Formula, Symmetry, System, Theory, Remark, Result
Br-Ge(111) surface with each top Ge atom singly terminated, -, "etch step (*Ge)2GeBr2 → the surface without it + GeBr2(g) (GeBr2 leaving; once the site has reacted with 1 HBr), 1.25 nm² cell", RPBE//r²SCAN+rVV10, r2SCAN+rVV10 missed its lab check on desorption; includes the relief of any strain from the step before; includes the strain of a crowded layer, net energy change of the reaction ending in isolated products -2.03 eV; desorption energy E_des of the volatile product -0.24 eV
amorphous oxide of Ga and Zn in the atomic ratio 5:1, -, "O atom (bonded to 2 Ga and 1 Zn; 3.06 Å from the defect) at interstitial H (charge +1; as a hydroxyl; nearest metals Ga at 2.4 Å, Ga at 2.5 Å, Ga at 2.7 Å, Ga at 3.1 Å and Ga at 3.4 Å)", HSE06 on r²SCAN geometries, such values missed their lab check; a learned potential made the glass; includes a lasting rearrangement of the glass, NQCC C_Q for ¹⁷O 5.68 MHz
Co(tmeda)Cl adsorbed on Co/Si-terminated CoSi2(110), -, tmeda: tetramethylethylenediamine, rev-vdW-DF2, "some starts fell apart, so it may be short-lived", net QTAIM charge on the adsorbate -0.09 e; adsorption-induced work function shift Δφ for a surface area of 1.62 nm² per adsorbate -1.23 eV; highest harmonic wavenumber of the adsorbate 3066 cm-1
V_O with added H near the a-HfO2/a-Al2O3 interface, -, 1.9 Å into the amorphous HfO2 from interface 1, r2SCAN meta-GGA, one site in one model; a metastable level in HSE06; the same calculation in HSE06 missed its lab check, "E(+1/0) − E_V, with E_V of amorphous HfO2 3.52 eV; E(0/-1) − E_V, with E_V of amorphous HfO2 3.45 eV"
amorphous oxide of Ga and Zn in the atomic ratio 1:5, -, "O atom (bonded to 1 Ga and 3 Zn; 2.72 Å from the defect) at an O vacancy (charge 0; the missing O was bonded to 2 Ga and 1 Zn; nearest metals Ga at 1.6 Å, Ga at 1.8 Å, Zn at 2.5 Å, Zn at 3.0 Å and Zn at 3.4 Å)", r2SCAN meta-GGA, such values missed their lab check; a learned potential made the glass, NQCC C_Q for ¹⁷O -0.61 MHz; quadrupole asymmetry parameter η 0.88
tantalum diboride, "P6/mmm, No. 191", "V_B–O complex, O next to 1 B", r2SCAN meta-GGA, "not checked against measurements; the real crystal is probably full of vacancies, unlike this ideal one", "binding energy E_b between the vacancy and the O interstitial (zero-point vibrations omitted, positive if binding is favourable) 0.54 eV; ZPE-corrected binding energy of interstitial oxygen to the vacancy (positive for attraction) 0.57 eV"
aminated monoclinic HfO2(001) covered with bridging NH2 (3.8 per nm²) and bridging OH (3.8 per nm²), -, "band of the bend of OH bonded to two Hf (the lower in wavenumber of 2 such; 3 modes per cell) at the reacting site before the step N-H* + MoO2Cl2 → N-MoO2Cl* + HCl, 1.1 nm² cell", r²SCAN+rVV10, such values missed their lab check in r2SCAN+rVV10, lowest harmonic frequency in the band 836 cm-1; maximum harmonic wavenumber among the band's modes 847 cm-1
zinc monoxide, "P63mc, No. 186", "Na substituting for Zn at an a-type threading edge dislocation (TED), Burgers vector 1/3⟨11-20⟩, line along [0001], glide plane (1-100), core structure: 8 ring, one defect per 10.4 Å of line", HSE06 on r²SCAN geometries, the same calculation in r2SCAN missed its lab check in Si, "segregation energy to the dislocation with E_F at VBM + 0.21 eV, sign chosen so that positive means attraction 1.38 eV; segregation energy to the dislocation with E_F at VBM + 2.45 eV, sign chosen so that positive means attraction 0.93 eV"